DFT results

Compound	Symmetry	Functional	Result
Fr2AgBiBr5Cl	I4mm	DFT-PBEsol	formation energy -1.26 eV per atom
TaPt	R-3m	HSE12s	density of states within about 0.2 eV of the Fermi level 0.635 states/eV per atom; mean Fermi velocity 6.279 10⁵ m/s